Computed values

vdW-DF3-opt1 predicts that a (110) film of TiMoGe4 (titanium molybdenum germanide) (slab thickness of about 8 Å, surface indexed in the ordered cell) has a calculated electronic band gap of 0.0 eV.
HISS gives the (010) surface of Mg8Ag2In (Imm2) (14.2 Å film) (remark: doubtful) a density of states within about 0.2 eV of the Fermi energy of 0.360 states/eV per atom.